crystal & space group & case & functional & remark & formation energy relative to that of W's most stable site (extreme Ni-rich limit, where a native defect costs no energy) [eV] \\
\hline
NiSi$_{2}$ & Fm-3m, no. 225 & W interstitial (W$_{i}$) & RPBE & not checked against measurements; the real crystal may never be dilute in its defects & 0.12 \\